Calculated properties

[r²SCAN] hexagonal KScS2 (space group P6_3/mmc, hexagonal): nearest neighbours (Sc–S) = 2.61 Å, nearest neighbours (K–S) = 3.14 Å
[r²SCAN] orthorhombic ordered VW1.5Mo1.5 (space group Immm, orthorhombic): nearest neighbours (V–Mo) = 2.62 Å, nearest neighbours (V–W) = 2.65 Å, nearest neighbours (W–Mo) = 2.72 Å
[r²SCAN] LaRhAs (space group P-6m2): nearest neighbours (Rh–As) = 2.46 Å, nearest neighbours (La–Rh) = 3.20 Å, nearest neighbours (La–As) = 3.21 Å
[r²SCAN] tetragonal ZnGa9Al2 (space group P4/mmm, tetragonal): nearest neighbours (Zn–Al) = 2.68 Å, nearest neighbours (Ga–Ga) = 2.69 Å
[r²SCAN] rhombohedral Ca3Ni6SiB2 (space group R-3m, rhombohedral): nearest neighbours (Ni–B) = 1.99 Å, nearest neighbours (Ni–Si) = 2.54 Å, nearest neighbours (Ca–Ni) = 2.93 Å
[r²SCAN] tetragonal Mg5PtIn (space group P4/mmm, tetragonal): nearest neighbours (Mg–Pt) = 2.69 Å, nearest neighbours (Mg–Mg) = 2.89 Å, nearest neighbours (Mg–In) = 3.10 Å
[r²SCAN] tetragonal CaLaRu2Sn2 (space group P4mm, tetragonal): nearest neighbours (Ru–Sn) = 2.68 Å, nearest neighbours (Ca–Ru) = 3.08 Å, nearest neighbours (La–Ru) = 3.09 Å
[r²SCAN] Ti2TaGe6 (space group C222): nearest neighbours (Ge–Ge) = 2.64 Å, nearest neighbours (Ti–Ge) = 2.66 Å, nearest neighbours (Ta–Ge) = 2.69 Å
[r²SCAN] tetragonal BaAu2Sn2 (space group I4/mmm, tetragonal): nearest neighbours (Au–Sn) = 2.78 Å, nearest neighbours (Ba–Au) = 3.71 Å
[r²SCAN] Cu8GaGe2 (space group Immm): nearest neighbours (Cu–Ge) = 2.44 Å, nearest neighbours (Cu–Ga) = 2.46 Å, nearest neighbours (Cu–Cu) = 2.55 Å
[r²SCAN] trigonal CsRbTiF6 (space group P312, trigonal): nearest neighbours (Ti–F) = 1.88 Å, nearest neighbours (Rb–F) = 2.75 Å, nearest neighbours (Cs–F) = 3.05 Å
[r²SCAN+rVV10] rhombohedral K5AuSb2 (space group R-3m, rhombohedral): nearest neighbours (Au–Sb) = 2.64 Å, nearest neighbours (K–Sb) = 3.47 Å, nearest neighbours (K–Au) = 3.53 Å, nearest neighbours (K–K) = 3.69 Å